- NiCo2TiSi2 [P21/m, #11]: PBEsol enthalpy of formation -0.72 eV/atom
- Ga4YLaCa2Si3Ge [Cm, #8]: r2SCAN+SOC (remark: doubtful: it includes the strain energy of another functional's geometry) enthalpy of formation -0.63 eV/atom
- AlGaSe3 [C2/m, #12], 2D form, layer count 1: rev-vdW-DF2 enthalpy of formation -0.58 eV/atom
- LaInAl [Pnma]: vdW-DF-cx (remark: doubtful: it includes the strain energy of another functional's geometry) enthalpy of formation -0.48 eV/atom
- AgSeO3 [P21/m, #11], 2D form, layer count 1: HSE06+D3(BJ) (remark: doubtful: it includes the strain energy of another functional's geometry) enthalpy of formation -0.20 eV/atom
- Cd6S5Se [Cm, #8]: LDA (remark: doubtful: it includes the strain energy of another functional's geometry) enthalpy of formation -0.67 eV/atom
- Ti6SiC2F6 [P-31m, #162]: rMS-RPBEl (remark: doubtful: it includes the strain energy of another functional's geometry) enthalpy of formation -1.82 eV/atom
- LaPtAuAl5 [Imm2]: TM (remark: doubtful: it includes the strain energy of another functional's geometry) enthalpy of formation -0.63 eV/atom
- Nb2TiGe [Cmcm, #63]: BEEF-vdW (remark: doubtful: it includes the strain energy of another functional's geometry) enthalpy of formation -0.25 eV/atom
- MoVW2S2Te5Se [P1, #1]: r2SCAN+D3(BJ) enthalpy of formation -0.43 eV/atom
- IrCoGe4 [P4/mmm]: BLYP (remark: doubtful: it includes the strain energy of another functional's geometry) enthalpy of formation 0.09 eV/atom
- RuZr2Ge2 [P4/mbm, #127]: PET-MAD-S 1.6 (machine-learned potential) enthalpy of formation -0.82 eV/atom
- GaFeMnMo [F-43m, #216]: PBEsol enthalpy of formation -0.13 eV/atom
- AlBSb2 [I-42d]: PET-OMat-S (machine-learned potential) enthalpy of formation 0.36 eV/atom
- BiGaPt2Zr2 [I-42d, #122]: PBEsol enthalpy of formation -0.88 eV/atom
- Mg2CuNiGe2 [Ibam]: HSE06 (remark: doubtful: it includes the strain energy of another functional's geometry) enthalpy of formation -0.26 eV/atom
- Nb5GaSn2 [C2/c]: BEEF-vdW (remark: doubtful: it includes the strain energy of another functional's geometry) enthalpy of formation -0.22 eV/atom
- Ca2Y4HfTiP8 [C2/m]: LDA (remark: doubtful: it includes the strain energy of another functional's geometry) enthalpy of formation -1.42 eV/atom
- Y3LaBa3O9 [R3, #146]: PBEsol enthalpy of formation -3.26 eV/atom
- Tl3AlAu4Ti4 [P-43m, #215]: r2SCAN enthalpy of formation -0.22 eV/atom
- Ag3Sc2Mg2 [R-3m, #166]: HSE06 (remark: doubtful: it includes the strain energy of another functional's geometry) enthalpy of formation -0.17 eV/atom
- Al4Pt2Co [R-3m, #166]: PET-OMat-S (machine-learned potential) enthalpy of formation -0.89 eV/atom
- Ag4Sr4TeS3Br4 [I4mm, #107]: PET-OMAD-S (machine-learned potential) enthalpy of formation -1.24 eV/atom
- AlAsO4 [P21, #4]: LDA (remark: doubtful: it includes the strain energy of another functional's geometry) enthalpy of formation -2.25 eV/atom; vs lab value: AlAsO4 (P3121): formation enthalpy -1431.1 kJ/mol (298.15 K)
- Sn3Ag2Se8 [C2/m, #12]: N12 (remark: doubtful: it includes the strain energy of another functional's geometry) enthalpy of formation -0.15 eV/atom
- Zn2SnGeAs4 [I-4]: PBEsol+D3 enthalpy of formation -0.14 eV/atom
- Sn2Nb [I4/mcm, #140]: r2SCAN enthalpy of formation -0.07 eV/atom
- beta-ThNa2F6: r2SCAN enthalpy of formation -3.84 eV/atom
- Ni5GaSe2 [I4/mmm], sheet, 1 layer: MS0 (remark: doubtful: it includes the strain energy of another functional's geometry) enthalpy of formation -0.35 eV/atom
- SnGePbSi5 [Cm, #8]: r2SCAN enthalpy of formation 0.20 eV/atom
- Hg2Zn2BeTe5 [P1, #1]: r2SCAN enthalpy of formation -0.38 eV/atom
- ordered AlSb0.375P0.625 [C2, #5]: LDA (remark: doubtful: it includes the strain energy of another functional's geometry) enthalpy of formation -0.30 eV/atom